Simulation summary

| crystal | system | method | remark | result |
|---|---|---|---|---|
| initially bare anatase TiO2(101), after adsorbing 3.4 HCl per nm² | 1.16 nm² cell | rev-vdW-DF2//r2SCAN+rVV10 | - | change in vacuum level on surface modification, aligned to the potential in the slab interior 0.58 eV |
| *CH2C + *O → *CHC + *OH on Ru(10-15) | - | rev-vdW-DF2 | not checked against measurements | ΔE_rxn (species adsorbed separately) -0.10 eV |
| CrCl⁺ + Cl + 2e⁻ channel in electron ionization of gaseous CrCl2 | - | CCSD(T)//ωB97X-D3(BJ) | not checked against measurements | thermochemical threshold at 0 K 12.12 eV |
| gas-phase dissociative electron attachment e⁻ + Hf(NMe2)3(OiPr) → Hf(NMe2)2(OiPr)⁻ + NMe2 | - | ωB97M-V//ωB97X-D3(BJ) | not checked against measurements | thermochemical threshold at 0 K 3.91 eV |
| CHCOH/Ir(211) | - | optB88-vdW//rev-vdW-DF2 | the same calculation in rev-vdW-DF2 missed its lab check | adsorption energy E_ads (negative = bound) -3.90 eV; formation energy referenced to gas-phase CH4, H2O and H2 1.53 eV |
| SiO2 on Si(001) (model 2) | Si dangling bond (backed by three Si, a centre of the Pb family) near the interface, 1.2 Å into the Si from interface 2, total charge 0, reaction: Si-H + H2O → Si-OH + H2 | HISS | one path at one site in one model; a route with other bond changes is lower; not checked against measurements | forward reaction barrier 2.05 eV; E_a,rev 2.29 eV |
| Al(CH3)3I(ads) → Al(CH3)2I(ads) + CH3(ads) on Al-terminated theta-CuAl2(001) | - | optB88-vdW//rev-vdW-DF2 | this method puts whole depositions too far uphill | ΔE_rxn (species adsorbed separately) -0.50 eV |
| YAG (Y3Al5O12) | substitutional Ti on the Y site (Ti_Y) | r2SCAN with HSE06 band edges | this method missed its lab check on levels | ZPL for capture of a valence-band hole (initial charge state 0) 3.30 eV; Franck–Condon relaxation energy on hole trapping by the 0 charge state 0.92 eV; average phonon energy ⟨ħω⟩ for hole trapping at a defect of charge 0 67 meV; Huang–Rhys factor (lower bound) for hole capture in the 0 charge state 13.7; classical NMP hole-capture barrier (initial charge state 0) 1.55 eV; full width at half maximum of the emission band at 300 K for hole capture at charge 0 0.63 eV |